DFT results

* monoclinic Pb2TeO5 in C2/c, monoclinic: DFT (r2SCAN) electronic permittivity by r2SCAN 5.32